- sodium lanthanum sulfide (NaLaS2) (No. 166): r²SCAN mass density 3.67 g/cm^3, decomposition energy (negative if stable) -59 meV/atom, E_coh 4.86 eV atom⁻¹
- SnLi3 (No. 156): r²SCAN mass density 3.25 g/cm^3, decomposition energy (negative if stable) 13 meV/atom, E_coh 2.42 eV atom⁻¹, density of states at the Fermi level 0.15 per eV per atom
- VP2 (C2/m): r2SCAN+rVV10 mass density 4.62 g/cm^3, decomposition energy (negative if stable) -21 meV/atom, E_coh 4.70 eV atom⁻¹, density of states at the Fermi level 0.11 per eV per atom [expt.: density 4.557 g/cm³ (X-ray)]
- AuNaSb (No. 194): r²SCAN mass density 7.54 g/cm^3, decomposition energy (negative if stable) 87 meV/atom, density of states at the Fermi level 0.52 per eV per atom